## MgZnTeSe (space group P3m1)
r2SCAN results
electronic permittivity by r2SCAN: 5.80

## CdMg$_2$Se$_3$ (010) surface (space group Cc)
HSE06, as a correction to r2SCAN+rVV10 results
ionisation energy by HSE06: 6.79 eV
electron affinity by HSE06: 3.90 eV